Calculated properties

Q: What does SCAN give for a (010)-oriented MgSiPAs surface in Cc, monoclinic (16.5 Å thick film)?
A: The theoretical band gap is 1.25 eV.